Relaxed structures from a DFT study of gaseous CoCp(C2Me2)(CO); name: (2-butyne)(carbonyl)(cyclopentadienyl)cobalt

They can include metastable forms and fragments. An ion may have rearranged or come apart. Learned potentials proposed many of the starting structures.

The neutral form of CoCp(C2Me2)(CO) (10 C, 1 Co, 11 H and 1 O atoms, singlet), relaxed in ωB97X-D3(BJ):
23
pbc="F F F"
Co 0.21 0.395 -0.449
C 1.617 1.71 0.394
C 0.772 1.203 1.411
C -0.579 1.573 1.106
C -0.58 2.312 -0.102
C 0.775 2.36 -0.565
H 2.699 1.604 0.333
H 1.084 0.612 2.272
H -1.454 1.307 1.699
H -1.447 2.739 -0.604
H 1.114 2.842 -1.482
C -2.423 -1.332 -0.288
C -0.961 -1.177 -0.129
C 0.222 -1.502 0.139
C 1.342 -2.368 0.566
H -2.752 -2.336 0.026
H -2.962 -0.582 0.312
H -2.716 -1.181 -1.339
H 1.884 -1.916 1.411
H 0.98 -3.363 0.872
H 2.066 -2.496 -0.254
C 0.472 -0.046 -2.119
O 0.637 -0.357 -3.21

The cation of CoCp(C2Me2)(CO) (10 C, 1 Co, 11 H and 1 O atoms, charge +1, doublet), relaxed in ωB97X-D3(BJ):
23
pbc="F F F"
Co 0.277 0.314 -0.48
C 1.702 1.563 0.463
C 0.738 1.088 1.39
C -0.561 1.604 1.012
C -0.408 2.312 -0.181
C 1 2.248 -0.558
H 2.773 1.358 0.481
H 0.941 0.495 2.281
H -1.494 1.423 1.545
H -1.195 2.804 -0.752
H 1.441 2.718 -1.438
C -2.374 -1.438 -0.437
C -0.949 -1.434 -0.069
C 0.202 -1.672 0.297
C 1.463 -2.241 0.811
H -2.836 -2.36 -0.052
H -2.899 -0.574 -0.006
H -2.501 -1.42 -1.529
H 1.722 -1.81 1.788
H 1.334 -3.328 0.932
H 2.297 -2.07 0.116
C -0.184 0.217 -2.264
O -0.49 0.2 -3.349

The anion of CoCp(C2Me2)(CO) (10 C, 1 Co, 11 H and 1 O atoms, charge -1, doublet), relaxed in ωB97X-D3(BJ):
23
pbc="F F F"
Co 0.086 0.716 0.111
C 1.905 1.808 0.664
C 1.032 1.761 1.791
C -0.189 2.398 1.434
C -0.079 2.811 0.071
C 1.229 2.477 -0.395
H 2.91 1.384 0.617
H 1.256 1.295 2.752
H -1.069 2.508 2.068
H -0.866 3.282 -0.518
H 1.617 2.657 -1.398
C -1.733 -2.483 -1.439
C -1.006 -1.312 -0.822
C 0.09 -1.226 -0.005
C 0.891 -2.387 0.517
H -1.28 -3.45 -1.166
H -2.791 -2.492 -1.123
H -1.737 -2.399 -2.54
H 0.897 -2.38 1.621
H 0.529 -3.379 0.183
H 1.947 -2.289 0.208
C -1.354 0.115 -0.988
O -2.287 0.587 -1.645
